Simulation summary

vanadium ditelluride (VTe2), nanosheet, +3% in-plane biaxial strain
functional: HSE06
remark: doubtful: this k-mesh is coarse for a metal
work function: 5.2 eV

WMoS2Te2, nanosheet, +4% in-plane biaxial strain
functional: PBE
remark: doubtful
work function: 5.1 eV

CuNiO4, nanosheet, +2% in-plane biaxial strain
functional: PBEsol
work function: 7.6 eV

VSSe, nanosheet
functional: PBEsol
work function: 5.2 eV

HfMoS4, sheet
functional: PBE
work function: 6.2 eV

PdTa2S4Se2, nanosheet, +0.5% in-plane biaxial strain
functional: PBE
work function: 5.5 eV

WSSe, nanosheet
functional: PBE
remark: doubtful
work function: 4.8 eV

WReS4, nanosheet, uniaxial strain εyy = -1%, y in-plane and ⊥ shortest lattice vector
functional: PBE+rVV10L
work function: 4.3 eV

TaTe2, sheet
functional: r2SCAN
work function: 4.5 eV

HfSnS3Se, nanosheet
functional: LDA
remark: doubtful
work function: 6.3 eV

iron(II) telluride (FeTe), nanosheet
functional: PBE
work function: 4.3 eV

HfSnSe4, nanosheet
functional: WC
work function: 5.9 eV

NiClI, sheet
functional: PBEsol
remark: doubtful
work function: 4.8 eV

Sn2Ge2S4TeSe3, nanosheet, +0.8% in-plane biaxial strain
functional: LDA
remark: doubtful
work function: 5.8 eV

vanadium dioxide (VO2), nanosheet
functional: PW91
work function: 6.9 eV

PdTaNbS6, sheet, +2% biaxial strain in its plane
functional: PBEsol
work function: 5.6 eV

titanium disulfide (TiS2), nanosheet
functional: PBEsol
remark: doubtful
work function: 5.8 eV

TaO2, sheet
functional: PBE
work function: 5.4 eV

TaRe2S5Se, nanosheet, +2.4% in-plane uniaxial strain perpendicular to the shortest lattice vector, other dimensions fixed
functional: r2SCAN
remark: doubtful
work function: 4.9 eV

tungsten disulfide (WS2), nanosheet, +1.5% uniaxial strain along the shortest lattice vector
functional: PBEsol
work function: 5.7 eV

InSc3SeTe5, nanosheet
functional: r2SCAN
remark: doubtful
work function: 5.0 eV

Hf2TiSe6, sheet, +2% uniaxial strain along a shortest lattice vector
functional: PBEsol
remark: doubtful
work function: 5.3 eV

TiSSe, sheet
functional: r2SCAN
work function: 5.5 eV

vanadium disulfide (VS2), nanosheet
functional: PBEsol
work function: 5.5 eV